Computed values

When rhombohedral In2HfN2 (R-3m, #166) is calculated with rVV10, the atomic volume is 18 Å^3/atom.
We ran PBEsol on trigonal ScTlSnBr6 (P312, #149) (+1.5% axial strain along [1-100] at fixed cross-section) and found that its strain energy per atom is 0.738 meV atom⁻¹ and its uniaxial stress (tension positive) is 0.449 GPa.
We ran GLLB-SC on tetragonal XeCl2 (I4/mmm, #139) (remark: doubtful) and found that its hole effective mass (harmonic mean over directions) is 8.215 m₀.
When rhombohedral KLuO2 (R3m, #160) is calculated with mBJ (remark: doubtful), the hole effective mass (harmonic mean over directions) is 1.865 m₀.
When rhombohedral Pb2CdSn2S5 (R-3m, #166) ((0001)-plane biaxial strain: -1.5%) is calculated with r2SCAN, the strain perpendicular to the (0001) plane is 1.560 %.
We ran HSE06 on hexagonal Ti2S (P6_3/mmc, #194) (fixed Ti2Se cell) and found that its frequency of the lowest Γ-point optical mode (negative values denote imaginary frequencies) is 115.6 cm^-1.
We ran HSE06 on tetragonal KRb3Sr4As4 (I4mm, #107) and found that its theoretical E_gap is 1.4 eV.
We ran HSE06 on orthorhombic Ag2GeS2Te (Cmc2_1, #36) (strained +4.5% in shear between [010] and [001]) (remark: without LO-TO splitting) and found that its highest-frequency Γ mode without LO–TO splitting is 407 cm^-1.